Compound  System  Functional  Remark  Fractional contribution of oxygen to the valence band edge  Hf character of the CBM  Sr character of the CBM  O character of the CBM  La character of the CBM
perovskite SrHfO3 with 1 La and 1 Na both substituting for Sr per 8 formula units  lowest arrangement found, stress-free, space group Pm  r2SCAN+rVV10  not checked against measurements  0.94  0.78  0.09  0.07  0.05